When the Ru(C2H5)Cl(CO)3* + H* → RuCl(CO)3* + C2H6* step on the (110) surface of RuAl with mixed Al/Ru termination is calculated with optB88-vdW//rev-vdW-DF2 (remark: the same calculation in rev-vdW-DF2 missed its lab check; a ligand is bound by another atom than usual), the ETS − EIS, with the reactants adsorbed separately as the initial state is 2.02 eV.
We ran RPBE//rev-vdW-DF2 on conversion of Rh(acac)* and H* into Rh* and Hacac* on an Rh(100) slab (Hacac: acetylacetone (enol), acac: acetylacetonate) and found that its ETS − EIS, with the reactants adsorbed separately as the initial state is 1.10 eV.